Calculated properties

According to r2SCAN+rVV10, the band of the antisymmetric Hf-Cl stretch of Cl bonded to Hf (one mode per cell) at the reacting site after the step Ta-O-H* + HfCl4 → Ta-O-HfCl3* + HCl (earlier: TaCl5 binds at O-H and loses Cl as HCl, then H2O replaces the grafted group's Cl with OH, releasing HCl (four times)) on (101)-oriented alpha-cristobalite SiO$_2$ with 4.9 Q3 Si-OH surface sites per nm² (1.6 nm² surface cell) (remark: not checked against measurements; the product may have lower forms; less sure, as it couples to atoms that were held) has an absolute IR intensity A per cell (E-field perpendicular to the surface) of 8.8 km/mol.